Computed values

monoclinic GeTiO3 (space group P21/m); r2SCAN+rVV10 (remark: doubtful); effective mass of electrons: 1.79 m_0
FrYTe2 (space group P63/mmc); r2SCAN; effective mass of electrons: 0.49 m_0
Cu2SnCl6 (space group R-3); TM; effective mass of electrons: 0.48 m_0
trigonal sodium iridium selenide NaIrSe2 (space group P-3m1); PBEsol; effective mass of electrons: 0.28 m_0